Simulation summary

We ran r2SCAN with HSE06 band edges on P replacing O (P$_\text{O}$) in alpha-quartz silicon dioxide (space group #154) (remark: an unsure finite-size correction; the host's gap may be too narrow; this method missed its lab check) and found that its transition level ε(3+/2+) measured from the VBM is 0.96 eV and its transition level ε(3+/2+) measured down from the CBM is 6.83 eV.

When free-standing 1T-PtS$_2$ monolayer with F at the S site is calculated with r2SCAN+rVV10 (remark: such values missed their lab check), the transition level ε(+/0) measured from the VBM is 0.88 eV, the transition level ε(+/0) measured down from the CBM is 1.18 eV, the vacuum-referenced (+1/0) charge transition level is -5.80 eV, the transition level ε(0/−) measured from the VBM is 1.98 eV, the transition level ε(0/−) measured down from the CBM is 0.08 eV and the vacuum-referenced (0/-1) charge transition level is -4.70 eV.

We ran r2SCAN+rVV10 + spin-orbit coupling on an adatom of H on free-standing monolayer WSe2 (2H) under 2% biaxial tension (remark: the same atoms are lower as another defect; such values missed their lab check) and found that its transition level ε(+/0) measured from the VBM is 0.57 eV, its transition level ε(+/0) measured down from the CBM is 0.60 eV, its vacuum-referenced (+1/0) charge transition level is -4.60 eV, its transition level ε(0/−) measured from the VBM is 1.29 eV, its transition level ε(0/−) measured down from the CBM is -0.13 eV and its vacuum-referenced (0/-1) charge transition level is -3.87 eV.

We ran G0W0@r2SCAN + r2SCAN relaxation energies on interstitial Ti (Ti$_\text{i}$) in orthorhombic ordered Hf$_{0.5}$Zr$_{0.5}$O$_2$ (space group #65) (remark: a lower state may be missing; less sure for a partly filled d or f shell; an unsure finite-size correction; the host's gap may be too narrow; not converged with the cell's size; not checked against measurements) and found that its transition level ε(4+/3+) measured from the VBM is 2.98 eV.